formula	system	functional	remark	lower limit of log10 of the uptake rate on bare Si over that on HfO2 (500 °C)	lower limit of log10 of the uptake rate on bare Si over that on HfO2 (600 °C)	upper limit of log10 of the uptake rate on bare Si over that on HfO2 (500 °C)	upper limit of log10 of the uptake rate on bare Si over that on HfO2 (600 °C)
bare Si(100), with buckled dimers (p(2×2)) versus amorphous HfO2 with 6.7 OH per nm²	initial uptake of Si2H6 with no inhibitor, precursor at 10 Pa	transition-state theory on rev-vdW-DF2//r²SCAN+rVV10 (no better than guessing on published processes)	this method missed its lab check on sticking probabilities; first steps on ideal surfaces, not a film's selectivity; one patch of a glass that a learned potential made; the limits are for a further step that takes 1 s or no time; this approach missed its lab check on selectivity	2.2	2.2	4.3	3.8